Calculated properties

With r2SCAN meta-GGA, we obtain for a (100) slab of Ag₂BaGe₂ [I4/mmm, tetragonal] (9.1 Å thick film) a DOS within ~0.2 eV of EF of 0.418 states/eV per atom.
With PET-OMat-S (machine-learned potential), we obtain for a (100) slab of Mo₂Si₆Ta [C2/m, monoclinic] (5.9 Å thick film) a γ_surf of 2.29 J m⁻².
Calculations on a substitutional indium impurity at the aluminum site (In(Al)) (site 1 of 3) in Al₉Pd₁₃ [P3̄m1, trigonal] (1 out of 18) with r2SCAN meta-GGA yield a lattice constant a of 8.384 Å, a unit-cell edge length c of 5.427 Å, an average of the 8 shortest interatomic distances from the doping site of 2.730 Å and a relative change in volume per atom of 1.029 %.
Calculations on a substitutional titanium impurity at the scandium site (Ti(Sc)) in Pt₂ScZn₃ [P6/mmm, hexagonal] (1 out of 6) with DFT (PBEsol) yield a substitution energy of 1.22 eV.